Formula & Symmetry & Theory & Mean distance from Ir to its 12 nearest neighbours [Å] \\
\hline
Ir$_9$Ag$_2$Cu & Pm & DFT-PBEsol & 2.717 \\